First-principles data

We ran r2SCAN on PtCu₃Zn in C2/m and found that its Re(ε) at 633 nm is -9.9 and its imaginary part of the relative permittivity at 633 nm is 12.

We ran r²SCAN+rVV10 on BiSbP in P-1 and found that its Re(ε) at 633 nm is 6.8 and its imaginary part of the relative permittivity at 633 nm is 28.

We ran r2SCAN on CaLaNi₂ in Amm2 and found that its Re(ε) at 633 nm is 0.57 and its imaginary part of the relative permittivity at 633 nm is 18.

We ran r2SCAN on La₃Y₂Rh₂ in C2/m and found that its Re(ε) at 633 nm is -2.8 and its imaginary part of the relative permittivity at 633 nm is 16.

We ran r²SCAN+rVV10 on BiSn4Te3 in I4/mmm and found that its Re(ε) at 633 nm is -24 and its imaginary part of the relative permittivity at 633 nm is 35.

When Ti₄Mn₃Cu in P4/mmm is calculated with r2SCAN, the Re(ε) at 633 nm is 6.6 and the imaginary part of the relative permittivity at 633 nm is 23.

When CrCoRh₄Ga₂ in P4/mmm is calculated with r2SCAN, the Re(ε) at 633 nm is 2.5 and the imaginary part of the relative permittivity at 633 nm is 26.

When SrSc₂Ga₄ in Immm is calculated with r2SCAN, the Re(ε) at 633 nm is 0.75 and the imaginary part of the relative permittivity at 633 nm is 14.

We ran r2SCAN on YScPdAu in Amm2 and found that its Re(ε) at 633 nm is -4.4 and its imaginary part of the relative permittivity at 633 nm is 15.

We ran r2SCAN on Sc12Co6Bi in Im-3 and found that its Re(ε) at 633 nm is 5.5 and its imaginary part of the relative permittivity at 633 nm is 25.

When Sc₂HfPt₃Ge₃ in Amm2 is calculated with r2SCAN, the Re(ε) at 633 nm is 6.9 and the imaginary part of the relative permittivity at 633 nm is 16.

We ran r2SCAN on Mg₂Ag₃Zn in Cmmm and found that its Re(ε) at 633 nm is -7.0 and its imaginary part of the relative permittivity at 633 nm is 8.4.